Computed values

Task: estimate the r2SCAN result for an O atom (bonded to 2 In and 1 Ga; 3.00 Å from the defect) at an O vacancy (charge 0; the missing O was bonded to 1 In and 1 Ga; nearest metals In at 1.6 Å, Ga at 1.6 Å, In at 3.2 Å, Zn at 3.6 Å and Ga at 3.8 Å) in a-InGaZnO4 (low density, 4.75 g/cc) (remark: not checked against measurements; a learned potential made the glass; with the core hole its sign may differ).
Answer: initial-state O 1s core-level binding energy shift relative to the O average in the defect-free film -0.32 eV and O 1s binding energy shift without final-state effects, relative to the same atom in the absence of the defect 0.02 eV